GGA-PBEsol gives H diffusion along the Σ5 (001) twist grain boundary in fcc Rh (remark: the same calculation in r2SCAN missed its lab check) a solute segregation energy from the preferred site in bulk rhodium (negative for binding) of -0.22 eV.